DFT results

## K2Ag(CO3)2 (space group C2/m)
HSE06 results
highest Ag on-site moment magnitude within atom-centered spheres: 0.44 μB

## VHfSi2O7 (space group C2, #5)
HSE06 results
highest V on-site moment magnitude within atom-centered spheres: 2.28 μB

## NaMnF4 (sodium manganese fluoride) (space group P21/c, #14)
HSE06 results
highest Mn on-site moment magnitude within atom-centered spheres: 3.28 μB
measured: ordered moment 3.52 μB (for Mn, neutron diffraction)

## La2Co2Si2C (space group C2/m)
HSE06 results
highest Co on-site moment magnitude within atom-centered spheres: 1.36 μB

## Ag3InBr8 (silver indium bromide) (space group C2/m, #12)
HSE06 results
highest Ag on-site moment magnitude within atom-centered spheres: 0.22 μB
highest Br on-site moment magnitude within atom-centered spheres: 0.20 μB

## C9H12Br2CuN4O3 (space group P-1, #2)
HSE06 results
highest Cu on-site moment magnitude within atom-centered spheres: 0.72 μB

## Ag2Ir2O7 (silver iridium oxide) (space group Fd-3m, #227)
HSE06 results
highest Ir on-site moment magnitude within atom-centered spheres: 0.73 μB
highest O on-site moment magnitude within atom-centered spheres: 0.52 μB
highest Ag on-site moment magnitude within atom-centered spheres: 0.35 μB

## Ba3CeMn2O9 (barium cerium manganese oxide) (space group P-3m1, #164)
HSE06 results
highest Mn on-site moment magnitude within atom-centered spheres: 2.65 μB